Simulation summary

4H-SiC in P63mc, B on Si's site next to B on Si's site, 4H polytype, charge 0, on the Si site with 4 C at 1.89 to 1.90 Å / r²SCAN / Bader partial charge q on one silicon atom lying 3.2 Å from the defect center 2.73 e / Bader partial charge q on one silicon atom lying 3.4 Å from the defect center 2.73 e / Bader partial charge q on one carbon atom lying 3.5 Å from the defect center -2.24 e / Bader partial charge q on one silicon atom lying 3.8 Å from the defect center 2.70 e / Bader partial charge q on one silicon atom lying 3.9 Å from the defect center 2.72 e / Bader partial charge q on one carbon atom lying 3.9 Å from the defect center -2.71 e
amorphous SiO₂ after drying, with 1.4 free OH/nm² and exposed, strained Si centers, surface Si atom (bonded to 3 O, and to S of the adsorbate; 1.0 Å below the adsorbate-free surface's top heavy atom) beside reacted EtSH (split into C2H5S (on Si) and H (on O)), coverage 0.69 per nm² / r2SCAN on r2SCAN+rVV10 geometries (remark: one small patch, and a learned potential made the glass; the surface is metastable, as it has a lower form; other products may be lower) / ground-state q_Bader(Si) 3.08 e / net Bader charge of the core-ionized silicon atom, core-hole charge included 2.81 e
NiSi(010) (clean surface, Pnma indexing, b = shortest axis), surface Si atom (bonded to 4 Ni and Si, and to P of the adsorbate; 0.1 Å above the adsorbate-free surface's top heavy atom; one of 2 alike) beside reacted PH3 (split into PH2 (on Si) and H (on Si)), coverage 0.89 per nm² / r2SCAN on r2SCAN+rVV10 geometries (remark: the thin slab distorts; the surface is metastable, as it has a lower form; other products may be lower) / ground-state q_Bader(Si) 0.56 e / net Bader charge of the core-ionized silicon atom, core-hole charge included -0.37 e / range of initial-state Si 2p3/2 core-level shifts among like atoms (max − min) 0.05 eV
Ir(111)-(2×2)-O (θ = 1/4, fcc sites), Si atom (in C6H19N3Si; bonded to 3 N, and to O of the surface) of reacted SiH(NMe2)3 (rearranged), coverage 0.98 per nm² / r2SCAN on r2SCAN+rVV10 geometries (remark: other products may be lower; the hole is probably overscreened in this small cell) / net Bader charge of the core-ionized silicon atom, core-hole charge included 2.99 e / Bader electrons gained by the adsorbate upon core-hole creation (overestimates the charge transfer) 0.60
pristine p(2×2)-reconstructed Si(100) with buckled dimers, surface Si atom (bonded to 3 Si, and to C of the adsorbate; 0.2 Å below the adsorbate-free surface's top heavy atom) beside reacted AlMeCl2 (split into AlCl2 (on Si) and CH3 (on Si)), coverage 0.85 per nm² / r2SCAN on r2SCAN+rVV10 geometries (remark: other products may be lower) / ground-state q_Bader(Si) 0.81 e / net Bader charge of the core-ionized silicon atom, core-hole charge included -0.61 e
zircon-type ZrSiO₄, vacancy on the Zr sublattice, charge -2 / r²SCAN / q_Bader(Si) averaged over 2 atoms 3.0 Å from the defect center 3.19 e / Bader partial charge q on one zirconium atom lying 3.5 Å from the defect center 2.73 e / Bader partial charge q on one silicon atom lying 3.5 Å from the defect center 3.17 e / q_Bader(Zr) averaged over 3 atoms 3.6 Å from the defect center 2.72 e / Bader partial charge q on one silicon atom lying 3.6 Å from the defect center 3.17 e
amorphous Si3N4 with 4.3 NH2 and 4.3 NH per nm², surface Si atom (bonded to 3 N, and to O of the adsorbate; 2.4 Å below the adsorbate-free surface's top heavy atom) beside reacted CO2 (turned into CH2NO2 (with NH2 from the slab, on Si)), coverage 0.86 per nm² / r2SCAN on r2SCAN+rVV10 geometries (remark: one small patch, and a learned potential made the glass; the surface is metastable, as it has a lower form; other products may be lower) / ground-state q_Bader(Si) 3.12 e / net Bader charge of the core-ionized silicon atom, core-hole charge included 3.20 e
surface-hydroxylated (0001) α-Al₂O₃ (areal density of bridging OH = 15.3 nm⁻²), Si atom (in Cl2HSi; bonded to H and 2 Cl, and to O of the surface) of the adsorbed product of the step O-H* + SiHCl3 → O-SiHCl2* + HCl, coverage 0.73 per nm² / r2SCAN on r2SCAN+rVV10 geometries (remark: the product may have lower forms) / ground-state q_Bader(Si) 2.92 e / net Bader charge of the core-ionized silicon atom, core-hole charge included 2.48 e / Bader electrons gained by the adsorbate upon core-hole creation (overestimates the charge transfer) 0.31